{"compound": "amorphous InGaZnO4 of low density (5.53 g/cm³)", "system": "O atom (bonded to 1 In, 1 Ga and 2 Zn at 1.86 to 2.16 Å), defect-free, quenched sample 4", "method": "LAK on r2SCAN geometries", "remark": "such values missed their lab check; a learned potential made the glass", "electric quadrupole coupling constant C_Q of the O-17 nucleus [MHz]": 3.03}